| Formula | Space group | Case | Functional | Remark | Association energy (Sr_Hf⁻² + Ta_Hf⁻² -> (Sr_Hf-Ta_Hf)⁻⁴, energy released on pairing) [eV] |
|---|---|---|---|---|---|
| HfO2 (hafnia) | No. 29 | Ta_Hf-Sr_Hf complex | PBE0 | some electrons of Sr_Hf–Ta_Hf(-4) may be the host's own | -0.10 |